First-principles data

[PBEsol (on a learned potential's structures, which DFT didn't relax again where its forces were small, with any size correction from that potential's own relaxations)] normal spinel Al₂MgO₄, ion: Mg, by: vacancy, directions: 3: 3D percolation barrier for vacancy-mediated Mg migration = 0.35 eV